Simulation summary

## pristine molybdenum (110) substrate, surface Mo atom (bonded to 10 Mo, and to F of the adsorbate; 0.1 Å above the adsorbate-free surface's top heavy atom; one of 5 alike) beside reacted SiF4 (split into F3Si (on Mo) and F (on Mo)), at a coverage of 0.89/nm²
r2SCAN+rVV10 results
remark: other products may be lower
shortest bond length Mo-Mo: 2.69 Å
longest bond length Mo-Mo: 3.18 Å
bond length Mo-F (to the adsorbate): 2.41 Å